{"compound": "substitutional platinum on an zirconium site in a-ZrB₂", "system": "mean across local environments, one per site", "method": "DFT (r2SCAN)", "remark": "not checked against measurements; a learned potential made the glass; some hops differ from the host atom's; sites were chosen for an easy hop of the host's atom", "binding energy to a neighbouring Zr vacancy (positive if they attract) [eV]": 0.40}